DFT results

compound; space group; system; functional; remark; result
hexagonal SrZnOTe; #186; -; vdW-DF2; -; formation energy -1.83 eV per atom
rhombohedral YTaC₂; #166; -; LDA (VWN); -; "density of states within about 0.2 eV of the Fermi level 0.175 states/eV per atom; mean Fermi velocity 5.111 10⁵ m/s"
rhombohedral TlGaPAs; #160; -; EV93; -; density of states within about 0.2 eV of the Fermi level 0.026 states/eV per atom
hexagonal SnMoS₂Se₂; #187; -; rSCAN; doubtful: the gap is so narrow that the bands may be crossed or inverted; calculated band gap 0.09 eV
TaNbAs2O10; Amm2; -; SevenNet-0 (machine-learned potential); -; "shear modulus (Hill average) 28.46 GPa; Young's modulus (Hill average) 77.00 GPa; Poisson's ratio (Hill average) 0.353; longitudinal speed of sound in a polycrystal 5.297 km/s; transverse speed of sound in a polycrystal 2.526 km/s; elastic Debye temperature 339.1 K"
YLuV2O8; I-4m2; -; r2SCAN meta-GGA; -; lowest optical phonon at the zone centre (negative if imaginary) 93.95 cm⁻¹
tetragonal Cs₂MgI₄; #139; -; r2SCAN meta-GGA; -; formation energy -1.69 eV per atom
rhombohedral Ti₃MoC₃N; #160; -; GFN1-xTB (tight binding); -; volume 9.9 Å³ per atom
tetragonal lithium gallium diselenide; #115; -; GGA-PBEsol; -; formation energy -0.86 eV per atom
tetragonal Mg₂ScZrAu₂Ag₂; #115; -; PET-OMat-S (machine-learned potential); without LO-TO splitting; highest zone-center phonon frequency 237 cm⁻¹
orthorhombic Ga₅P₃Se₃; #25; -; GGA-PBEsol; -; mean electron effective mass 0.20 electron masses
Li3TaO4; C2/m; -1% biaxial strain in the (001) plane; GGA-PBEsol; -; "lowest optical phonon at the zone centre (negative if imaginary) 117.5 cm⁻¹; mean lattice thermal conductivity at 300 K 8.740 W/(m K); mean lattice thermal conductivity at 300 K with a single isotope of each element 8.770 W/(m K)"
monoclinic InAsS; #11; uniaxial [100] strain of +0.8%; BEEF-vdW; -; lowest optical phonon at the zone centre (negative if imaginary) 43.61 cm⁻¹
rhombohedral MgPb₃SeTe₃; #160; -; r2SCAN meta-GGA; -; formation energy -0.56 eV per atom
orthorhombic Ta₂NbC₃; #38; -; GGA-PBEsol; -; "density of states within about 0.4 eV of the Fermi level 0.740 states/eV per atom; highest zone-centre vibration of the computed cell 560.2 cm⁻¹"
rhombohedral B₅N₂P₂As; #160; -; HSE06 hybrid DFT; -; volume 9.6 Å³ per atom
rhombohedral Pb₅S₂Se₂Te; #160; -; HISS; -; calculated smallest direct gap 0.955 eV
HfTaPt10; C2/m; -2% biaxial strain in the (001) plane; CHGNet 0.3.0 (machine-learned potential); without LO-TO splitting; highest zone-center phonon frequency 153 cm⁻¹
rhombohedral ZnCd₄Se₅; #160; -; r2SCAN meta-GGA; -; mean electron effective mass 0.10 electron masses
MoCo; P4/mmm; +2% biaxial strain in the (001) plane; BEEF-vdW; -; volume 13.3 Å³ per atom
SnSi7; R3; +3% biaxial strain in the (0001) plane; SCAN0; -; volume 20.1 Å³ per atom
K2AuBr2Cl2; Cmmm; -; GGA-PBEsol; doubtful: a missing or small moment may come from starting with too little spin, or none; density of states within about 0.4 eV of the Fermi level 0.311 states/eV per atom
cubic TaNb₆Au; #200; -; HSE06 hybrid DFT; without LO-TO splitting; highest zone-center phonon frequency 251 cm⁻¹
tetragonal Li₂MgTiSe₄; #82; -; DFT-LDA; -; formation energy -1.12 eV per atom